Computed values

Formula, Functional, Interface separation energy [J/m2], Shortest interatomic distance across the interface [Å], Contact potential difference (CPD) [eV]
C2/m Ni3Sn4 (001)/Fm-3m Ag (100) stack, r2SCAN+rVV10, 2.12, 2.76, 0.0600